Simulation summary

Calculations on a surface O atom (bonded to 3 Hf, and to Mo of the adsorbate; 1.2 Å below the adsorbate-free surface's top heavy atom) beside the adsorbed product of the step O-MoF5* + H2O → O-MoF4(OH)* + HF (earlier: MoF6 binds at O-H and loses F as HF) on monoclinic HfO2(-111) hydroxylated to 2.3 bridged and 2.3 terminal OH groups/nm² (adsorbed at an areal density of 0.76/nm²) with r2SCAN+rVV10 (remark: the product may have lower forms) yield a shortest bond length O-Hf of 2.24 Å, a longest bond length O-Hf of 2.28 Å and a bond length O-Mo (to the adsorbate) of 2.03 Å.